P42/nmc HfO2(001) on Ibam Ba2ZnBi2(010)
functional: r2SCAN+rVV10
interfacial work of separation: 0.855 J/m²
shortest distance across the interface: 2.74 Å
interfacial dipole: 1.46 eV

Cu(001) on YOF(0001) (rhombohedral oxyfluoride structure)
functional: r2SCAN+rVV10
remark: this method failed a lab check: a work of adhesion's change between two substrates
interfacial work of separation: 0.490 J/m²
work of adhesion (capped at twice the metal surface energy): 0.493 J/m²
θ$_c$: 139 deg